formula, system, method, remark, transition level above valence band of amorphous In2O3 (+4/+3) [eV]
V_O with added N near the a-HfO2/a-In2O3 interface, 5.4 Å into the amorphous HfO2 from interface 1, DFT-r2SCAN, one site in one model; a metastable level in HSE06; the defect moves or rebonds away from this site; includes a wider rearrangement of the stack; an unsure charge correction; the same calculation in HSE06 missed its lab check, 0.76